First-principles data

We ran HSE on a (001) film of Zr3NbBi (about 11 Å thick (on the ordered crystal's own axes), with As for the outermost Bi) and found that its electron work function is 3.86 eV.
When Y substituting for Sc (Y_Sc) (site 2 of 2) in trigonal ScInGaN3 (#156) (1 in 6) is calculated with r²SCAN, the calculated maximum bandgap in the neighbourhood of the Fermi energy is 1.212 eV and the calculated energy of the lowest unoccupied state relative to the highest occupied state is 1.212 eV.
When the orthorhombic AgCuF3(100) surface (#62) (5.5 Å film) is calculated with HSE (remark: doubtful), the largest single-site spin moment (m_max) is 0.823 Bohr magnetons.
We ran PBEsol+DMFT on Au substituting for Rh (Au_Rh) (next to 4 Ni and 8 Rh) in tetragonal Rh3Ni2 (#139) (1 in 15) and found that its largest long-lived d-shell local moment in the paramagnetic state is 0.228 Bohr magnetons and its max. instantaneous d moment is 1.301 Bohr magnetons.
When Si substituting for Ga (Si_Ga) in orthorhombic Ba2Pt3Ga (#25) (1 in 4) is calculated with GGA-PBEsol, the substitutional energy is -0.39 eV.
We ran MS1 on a nanosheet of orthorhombic GeSSe (#25) (3 layers) (remark: doubtful: the smearing may have much effect on the result) and found that its ionization potential is 4.07 eV.
When epsilon-tetramanganese nitride is calculated with HSE, the electronic density of states near the Fermi level (within about 0.4 eV) is 0.514 states/eV per atom, the spin polarization near the Fermi level is -84.70 % and the largest single-site spin moment (m_max) is 4.202 Bohr magnetons. Experimentally, it has an ordered moment of 3.9 μB (for Mn, corner Mn site).
We ran vdW-DF-C09 on the orthorhombic V3Ru5(100) surface (#55) (5.2 Å film) and found that its electronic density of states near the Fermi level (within about 0.2 eV) is 0.976 states/eV per atom.
When trigonal Ti2AgCu3 (#156) is calculated with MACE-MPA-0 (machine-learned potential), the bulk modulus B0 is 111 GPa.
When a slab cut parallel to the (101) plane of NiCuIn4 (about 7 Å thick ({111} on the underlying cubic axes), with Sn for the outermost In) is calculated with HSE, the electron work function is 4.35 eV.
We ran r²SCAN on the tetragonal V3W5(110) surface (#123) (4.4 Å film) and found that its electron work function is 4.73 eV.
We ran GGA-PBEsol on hexagonal Ca3PtGa3Sn2 (#189) and found that its calculated E_gap is 0.00 eV.
When a neutral Mn interstitial (Mn_i) in monoclinic KMnCl3 (potassium manganese trichloride) (#11) (30-atom cell, from the pure elements) is calculated with r2SCAN+rVV10 (remark: not the ground state; doubtful: it includes the strain energy of another functional's geometry), the formation energy E_f is 2.62 eV.
When the orthorhombic Ac4CoCl5(100) surface (#71) (8.0 Å film) is calculated with r²SCAN, the mean nearest-neighbour distance is 2.860 Å, the extent of the slab's atomic coordinates along the surface normal is 6.678 Å and the closest atom–atom distance is 2.581 Å.
When Sb substituting for Bi (Sb_Bi) in rhombohedral Sr3Bi2 (tristrontium dibismuthide) (#148) (1 in 12) is calculated with HSE, the calculated energy of the lowest unoccupied state relative to the highest occupied state is 0.058 eV.
When a neutral S vacancy (V_S) (site 3 of 3) in orthorhombic Mo3ReS6Te2 (#25) (24-atom cell) is calculated with HSEsol, the electronic density of states near the Fermi level (within about 0.4 eV) is 0.269 states/eV per atom.
We ran HSE on a slab cut parallel to the (100) plane of Pt2Al (about 11 Å thick, with Au for the outermost Pt) and found that its electron work function is 4.60 eV.
We ran optPBE-vdW on the orthorhombic Ta3Mo(100) surface (#51) (9.2 Å film) and found that its electronic density of states near the Fermi level (within about 0.2 eV) is 1.068 states/eV per atom.
When C substituting for N (C_N) in tetragonal Ca4Sn2N (#141) (1 in 4) is calculated with HSE, the substitutional energy is 3.00 eV.
We ran HISS+SOC on Se substituting for S (Se_S) (site 4 of 4) in monoclinic RbIn5S8 (#12) (1 in 16) and found that its calculated maximum bandgap in the neighbourhood of the Fermi energy is 2.700 eV and its calculated energy of the lowest unoccupied state relative to the highest occupied state is 2.700 eV.
We ran GGA-PBEsol on the (010) surface of RbCl2F (Cm) (9.2 Å film) and found that its surface formation energy is 0.11 J/m^2.
When monoclinic Sc3Ir2Ga4 (#12) is calculated with PET-MAD-S 1.6 (machine-learned potential), the volume is 17.0 A^3/atom.
We ran WC on the (100) surface of MgCdZn4O6 (C2/m) (19.5 Å film) (remark: doubtful: it includes the strain energy of another functional's geometry) and found that its surface formation energy is 1.17 J/m^2.
When hexagonal ordered LiBaP0.5Sb0.5 (#187) is calculated with r²SCAN, the volume is 28.8 A^3/atom.
When MgPbS2 (R-3m) is calculated with r²SCAN, the calculated E_gap is 1.15 eV.
We ran BLYP on Ir3Cu2 (R-3m) and found that its calculated E_gap is 0.00 eV.
We ran GGA-PBEsol on tetragonal ZrTi2MoGe2 (#99) and found that its stiffness matrix element C33 is 308.5 GPa, its stiffness matrix element C44 is 74.72 GPa, its ν_VRH is 0.308, its aggregate compressional wave velocity VP is 5.895 km s⁻¹, its S-wave velocity of the polycrystalline material is 3.105 km s⁻¹ and its θD^el is 408.2 K.
We ran r²SCAN on P substituting for S (P_S) (site 1 of 3) in a sheet of InAlS3 (1 in 24) (remark: doubtful) and found that its electron affinity (EA) is 5.46 eV.
We ran r²SCAN on the (110) surface of YSc4 (I4/m) (15.5 Å film) and found that its surface formation energy is 1.31 J/m^2.
When Zn substituting for Ni (Zn_Ni) in monoclinic Co2Pd3Ni (#8) (1 in 6) is calculated with MACE-MPA-0 (machine-learned potential), the substitutional energy is -0.77 eV.
When a neutral Se interstitial in La5GeSe4 (I4/m) (30-atom cell, from the pure elements) is calculated with PET-MAD-S 1.6 (machine-learned potential), the formation energy E_f is 0.39 eV.
When orthorhombic BaAu2SnS4 (#20) is calculated with r²SCAN, the unit-cell parameter a is 6.701 Å, the lattice parameter b is 11.18 Å and the cell length c is 11.15 Å.